Computed values

Task: estimate the r2SCAN result for a Cr_Si center in titanium disilicide (TiSi2) in No. 63 (lowest-energy inequivalent site).
Answer: Bader charge of Cr 0.44 e, magnetic moment of Cr 3.18 μB, relaxation volume 2.8 Å³, shortest Cr-Si distance 2.50 Å and shortest Cr-Ti distance 2.71 Å

Q: What does r2SCAN give for a Cr_Nb center in niobium diboride (NbB2) in No. 191?
A: The Bader charge of Cr is 1.10 e, the magnetic moment of Cr is 2.71 μB, the relaxation volume is -2.4 Å³, the shortest Cr-B distance is 2.41 Å and the shortest Cr-Nb distance is 3.10 Å.

Task: estimate the r2SCAN result for Cr migration by the interstitial mechanism in NbC in Fm-3m.
Answer: Bader charge of Cr (at the transition state) 0.73 e, magnetic moment of Cr (at the transition state) 0 μB, relaxation volume (at the transition state) 17.5 Å³, shortest Cr-C distance (at the transition state) 1.85 Å and shortest Cr-Nb distance (at the transition state) 2.02 Å

Task: estimate the r2SCAN result for Cr on Al's site in Mo3Al in Pm-3n.
Answer: Bader charge of Cr 0.34 e, magnetic moment of Cr 2.42 μB, relaxation volume 0.2 Å³ and shortest Cr-Mo distance 2.76 Å